[DD-PBE0 on HSE06 geometries] polar orthorhombic hafnia [Pca2₁], strontium-tantalum pair (Sr_{Hf}–Ta_{Hf}), charge 0, spin 1/2, about C1 symmetry, nucleus: Hf with 7 O at 2.01 to 2.31 Å, 2.08 Å from the atom with the most spin (remark: this charge is never the stable one; the electron may be partly the host's own): local spin population from Voronoi analysis = -0.011 electrons